According to HSE06 hybrid DFT, Tc on Ti's site in tetragonal SrTiO3 (space group I4/mcm) (charge -1, spin 1, about C2h symmetry, nucleus: Ti with 6 O at 1.87 to 2.00 Å, 3.88 Å from the atom with the most spin, mean of 2 alike) (remark: not checked against measurements; some of the distortion may be the host's own) has a CQ(⁴⁷Ti) of -13.9 MHz and an asymmetry parameter η of 0.32.
At the r2SCAN on HSE06 geometries level, Al_{Ti}–Hᵢ in anatase (TiO₂) (charge +1, spin 1/2, about Cs symmetry, nucleus: Ti with 6 O at 1.85 to 2.08 Å, 2.08 Å from the atom with the most spin) (remark: a lower, rearranged state exists) shows a CQ(⁴⁷Ti) of 19.5 MHz and a spin density integrated over the atom's Voronoi cell of -0.024 electrons.
According to DD-PBE0 on HSE06 geometries, N on O's site next to Ti on Hf's site in monoclinic HfO2 (space group P21/c) (charge +2, spin 1/2, on the O site with 3 Hf at a mean 2.08 Å, about C1 symmetry, nucleus: Ti with 6 O at 1.92 to 2.26 Å and 1 N at 2.01 Å, part of the defect, 2.01 Å from the atom with the most spin) (remark: not checked against measurements) has a CQ(⁴⁷Ti) of -39.9 MHz.
At the HSE06 hybrid DFT level, Al on Zr's site next to Ti on Hf's site in HfZrO4 (space group Pc) (polar orthorhombic phase, Hf and Zr in alternate (001) planes, charge 0, spin 1/2, about C1 symmetry, nucleus: Ti with 7 O at 1.89 to 2.60 Å, part of the defect, 3.21 Å from the atom with the most spin) (remark: not checked against measurements; a lower, rearranged state exists) shows a CQ(⁴⁷Ti) of 42.0 MHz and an asymmetry parameter η of 0.77.